Hartree-Fock run on CuLi₂SbS₄ [Pc] finished: computed minimum direct band gap = 9.015 eV
r2SCAN run on TiPt₅Ge₃ [Amm2] finished: density ρ = 14.31 g/cm³, mean NN distance = 2.554 Å, lattice parameter a = 3.381 Å, lattice parameter b = 12.34 Å, c lattice constant = 6.904 Å, mean Ti-site bond distance (CN = 12) = 2.797 Å
PET-OMAD-S (machine-learned potential) run on AlNiTi₆ [Pm3̄], (001)-plane biaxial strain: -0.5% finished: V/N = 15 A^3/atom
HSE06 run on Nb3GaN [Cmcm], +1.6% biaxial strain in the (001) plane, other dimensions held finished: mean density of states in a window of roughly ±0.2 eV centred on E_F = 0.398 states/eV per atom, strain-induced change in total energy = 11.23 meV/atom, avg. in-plane stress (+ = tension) = 7.484 GPa